Computed values

According to HSE06, a neutral Si monovacancy (V_{Si}) (site 5 of 6) in monoclinic CGe7Si8 [Cm] (relative to the pure elements, supercell of 32 atoms) (remark: doubtful: it includes the strain energy of another functional's geometry) has an E_f of 2.47 eV.
According to PBEsol, hexagonal Bi2RuSc6 [P-62m] has an average DOS within approximately ±0.4 eV of the Fermi level of 1.007 states/eV per atom.
At the r²SCAN level, the (11-20) surface of CoCu6Al [R-3m] (6.0 Å film) shows a vacuum work function of 4.76 eV.
At the LDA level, orthorhombic Au8TaZr [Cmmm] shows an average DOS within approximately ±0.4 eV of the Fermi level of 0.499 states/eV per atom.
At the r²SCAN level, Nb8NiPt3 [C2/m] shows a ΔE_f of -0.38 eV per atom.
According to r²SCAN, a (010) surface slab of AuCaZn2 (thickness t ≈ 10 Å (ordered-cell indices), Li substitution at the outermost Ca sites) has a computed E_gap of 0.00 eV.
According to SOGGA, the orthorhombic GaPdSc (001) surface [Pnma] (7.5-Å-thick slab) has a computed E_gap of 0.00 eV.
According to HSE06, tetragonal Ag4Si [P-42_1c] has a computed E_gap of 0.00 eV.